Calculated properties

[scalar-relativistic r²SCAN] two-atom system of uncharged La and Pb in free space, lowest electronic state found, relative to the separate atoms (remark: not checked against measurements): interaction energy ΔE_int at 0.9 Å = 600.6 eV, interaction energy ΔE_int at 1 Å = 382.6 eV, interaction energy ΔE_int at 1.1 Å = 248.5 eV